DFT results

At the PBE0-D3(BJ)//ωB97X-D3(BJ) level, the gas-phase dissociative electron attachment e⁻ + SnH3Me → SnH3⁻ + CH3 (remark: not checked against measurements) shows a 0 K thermochemical limit for the reaction of 1.01 eV.

According to CCSD(T)//ωB97X-D3(BJ), gas-phase negative ion formation via e⁻ + CHI → CI + H⁻ (remark: not checked against measurements; a ground state's spin is unsure; spin-contaminated) has a 0 K thermochemical limit for the reaction of 2.69 eV.

At the PBE0-D3(BJ)//ωB97X-D3(BJ) level, the gas-phase EI fragmentation SiF₂ClBr + e⁻ → [SiF₂Br]⁺ + Cl + 2e⁻ (remark: not checked against measurements) shows a 0 K thermochemical limit for the reaction of 13.24 eV.

At the PBE0-D3(BJ)//ωB97X-D3(BJ) level, the gas-phase dissociative ionization e⁻ + Sb(iPr)Cl2 → Sb(iPr)Cl⁺ + Cl + 2 e⁻ (remark: not checked against measurements) shows a 0 K thermochemical limit for the reaction of 11.13 eV.

At the B2GP-PLYP-D3(BJ)//ωB97X-D3(BJ) level, the gas-phase dissociative electron attachment e⁻ + Si(OEt)4 → Si(OEt)3 + OEt⁻ (remark: not checked against measurements) shows a 0 K thermochemical limit for the reaction of 3.71 eV.

At the B2GP-PLYP-D3(BJ)//ωB97X-D3(BJ) level, the gas-phase ion-pair formation e⁻ + ZnHF → ZnH⁺ + F⁻ + e⁻ (remark: not checked against measurements) shows a 0 K thermochemical limit for the reaction of 9.98 eV.

According to ωB97M-V//ωB97X-D3(BJ), the gas-phase dissociative electron attachment e⁻ + Si(GeH3)(OMe)3 → Si(OMe)3⁻ + GeH3 (remark: not checked against measurements) has a 0 K thermochemical limit for the reaction of 1.80 eV.

According to r2SCAN-D4//ωB97X-D3(BJ), the gas-phase DEA channel Rh(O₂CH) + e⁻ → Rh⁻ + O₂CH (remark: not checked against measurements; an atom's spin-orbit lowering may be too small) has a 0 K thermochemical limit for the reaction of 2.48 eV.

At the r2SCAN-D4//ωB97X-D3(BJ) level, the gas-phase dissociative ionization e⁻ + Mo(MeCp)(CO)2(NO) → Mo(MeCp)(CO)2 + NO⁺ + 2 e⁻ (remark: not checked against measurements) shows a 0 K thermochemical limit for the reaction of 13.37 eV.

According to r2SCAN-D4//ωB97X-D3(BJ), the gas-phase dissociative ionization e⁻ + Co(CO)2(NO)(N2) → Co(CO)(NO)(N2) + CO⁺ + 2 e⁻ (remark: not checked against measurements) has a 0 K thermochemical limit for the reaction of 15.58 eV.

At the r2SCAN-D4//ωB97X-D3(BJ) level, the gas-phase DEA channel SnCl₂(OH) + e⁻ → SnCl₂⁻ + OH (remark: not checked against measurements) shows a 0 K thermochemical limit for the reaction of 0.29 eV.

According to r2SCAN-D4//ωB97X-D3(BJ), the dissociative (e,2e) reaction of gas-phase AsOBr leading to neutral AsO and the Br⁺ ion (remark: not checked against measurements) has a 0 K thermochemical limit for the reaction of 14.83 eV.

At the ωB97M-V//ωB97X-D3(BJ) level, the gas-phase dissociative ionization e⁻ + GaHCl2 → GaCl2 + H⁺ + 2 e⁻ (remark: not checked against measurements) shows a 0 K thermochemical limit for the reaction of 16.72 eV.

According to r2SCAN-D4//ωB97X-D3(BJ), the gas-phase dissociative electron attachment e⁻ + MoOCl(NEt2) → MoO(NEt2)⁻ + Cl (remark: not checked against measurements; a ground state's spin is unsure) has a 0 K thermochemical limit for the reaction of 3.88 eV.

At the B2GP-PLYP-D3(BJ)//ωB97X-D3(BJ) level, the gas-phase dissociative ionization e⁻ + Ga(C5Me5) → Ga + C5Me5⁺ + 2 e⁻ (remark: not checked against measurements) shows a 0 K thermochemical limit for the reaction of 10.26 eV.

At the PBE0-D3(BJ)//ωB97X-D3(BJ) level, the electron-induced heterolytic cleavage WO₂S → WO₂⁺ + S⁻ in the gas phase (remark: not checked against measurements) shows a 0 K thermochemical limit for the reaction of 11.14 eV.